DFT results

Q: What does N12 give for C2H4N4 in No. 14 (at 1 GPa)?
A: The directional harmonic mean hole mass ⟨1/m_h*⟩⁻¹ is 5.703 m_0.

Q: What does r2SCAN give for MoNi4 in No. 166?
A: The incompressibility is 214 GPa.

Task: estimate the PET-OMat-S (machine-learned potential) result for BaPd5 in P6/mmm.
Answer: volume per atom 19.9 Å^3/atom

Task: estimate the r2SCAN result for GaIn3Mg12Zn2 in No. 174 (+2% biaxial strain in the (10-10) plane).
Answer: lattice parameter c 6.877 angstrom, ρ 3.599 g/cm³, average distance from each atom to its closest neighbor 2.872 angstrom, minimum first-shell coordination distance d_min of In 2.908 angstrom, longest In bond length in the first coordination shell 3.439 angstrom and lattice strain Δd/d_0 of the (10-10) planes -1.545 %

Q: What does r²SCAN+rVV10 give for double perovskite AlNbO6Sr2 (+1.5% biaxial strain in the (111) plane)?
A: The strain energy E_s is 6.512 meV per atom and the average in-plane stress (tensile positive) is 5.813 GPa.

Q: What does PBEsol give for Ba3BiNa3Sb2 in No. 189?
A: The directional harmonic mean hole mass ⟨1/m_h*⟩⁻¹ is 0.202 m_0.

Q: What does PBEsol give for Al2AsGa2N3 in No. 156?
A: The spectral reflectance at 589 nm is 12.97 %, the real refractive index (589 nm) is 2.010, the extinction coefficient at 589 nm is 0.422, the real refractive index (193 nm) is 2.209 and the extinction coefficient at 193 nm is 1.785.

Task: estimate the r²SCAN+SOC result for Ge3NiPt2Zr3 in No. 156 (-1% biaxial strain in the (11-20) plane).
Answer: calculated E_g^dir 1.419 eV